| crystal | space group | theory | remark | energy of mixing ΔE_mix (reference states: Si₃N₄ and Ge₃N₄, both in space group I4̄3d) [meV per atom] |
|---|---|---|---|---|
| SiGe2N4 | I-42d | BLYP | - | -2.279 |
| Si₃Ge₃N₈ | No. 5 | WC | doubtful: it includes the strain energy of another functional's geometry | 1.107 |
| SiGe₅N₈ | No. 82 | HSEsol | doubtful: it includes the strain energy of another functional's geometry | 3.109 |